First-principles data

## YAl₃N₄ [Pm]
WC results
remark: doubtful: it includes the strain energy of another functional's geometry
formation energy from the elements: -1.4 eV/atom

## rutile TiO₂
revTPSS results
remark: doubtful: it includes the strain energy of another functional's geometry
formation energy from the elements: -3.0 eV/atom
measured: formation enthalpy -944 kJ/mol (rutile, 298 K)

## Sr₂Co₂O₅ [P4/mmm]
LAK results
remark: doubtful: it includes the strain energy of another functional's geometry
formation energy from the elements: -2.2 eV/atom

## Pt₅InSi [P4/mmm]
PBEsol results
formation energy from the elements: -0.5 eV/atom

## AgNbO3 [R3c]
PBE results
remark: doubtful: it includes the strain energy of another functional's geometry
formation energy from the elements: -1.8 eV/atom

## ZrTiVN₃ [P3m1]
PBE results
formation energy from the elements: -1.4 eV/atom

## Ge₅Si₃ [P3m1]
r2SCAN results
formation energy from the elements: 0.0 eV/atom

## TiTaNb₃Ru₅ [Pm]
PBEsol results
remark: doubtful: it includes the strain energy of another functional's geometry
formation energy from the elements: -0.3 eV/atom

## InGaAs₂ [P3m1]
BLYP+D3 results
formation energy from the elements: -0.4 eV/atom

## WMoS₄ [P-6m2]
r²SCAN+D3(BJ)-ATM results
formation energy from the elements: -1.0 eV/atom

## CuScCl₄ [P2/m]
optB88-vdW results
remark: doubtful: it includes the strain energy of another functional's geometry
formation energy from the elements: -1.7 eV/atom

## ScGaAl₂P₄ [P4/mmm]
r2SCAN results
formation energy from the elements: -0.6 eV/atom

## CaZrO2F2 [R3m]
SevenNet-0 (machine-learned potential) results
formation energy from the elements: -3.5 eV/atom

## InAl₂P₂As [I-4m2]
PET-OMat-S (machine-learned potential) results
formation energy from the elements: -0.4 eV/atom

## Ba₃Ti₂SnO₉ [Amm2]
r2SCAN results
remark: doubtful: it includes the strain energy of another functional's geometry
formation energy from the elements: -3.1 eV/atom

## MgZn₃O₄ [Cm]
r²SCAN+D3(BJ) results
remark: doubtful: it includes the strain energy of another functional's geometry
formation energy from the elements: -2.0 eV/atom

## BaSrTi₂O₆ [Fm-3m]
r2SCAN results
remark: doubtful: it includes the strain energy of another functional's geometry
formation energy from the elements: -3.4 eV/atom

## Cr₂HfCN₂ [I4/mmm]
MACE-MPA-0 (machine-learned potential) results
remark: not the ground state
formation energy from the elements: -0.6 eV/atom

## K₂Na₂OCl₂ [I4/mmm]
PBEsol results
formation energy from the elements: -1.5 eV/atom

## TiMoSi [P-62m]
LDA results
remark: doubtful: it includes the strain energy of another functional's geometry
formation energy from the elements: -0.6 eV/atom

## Ba₂ZrHfO₆ [Fm-3m]
PBE results
formation energy from the elements: -3.4 eV/atom

## Hg₄SSe₃ [P3m1]
PET-OMAD-S (machine-learned potential) results
formation energy from the elements: -0.2 eV/atom

## Ru₃Cu [Pmm2]
PBE results
formation energy from the elements: 0.2 eV/atom

## Ga₂AlP₃ [Cm]
MACE-MPA-0 (machine-learned potential) results
formation energy from the elements: -0.5 eV/atom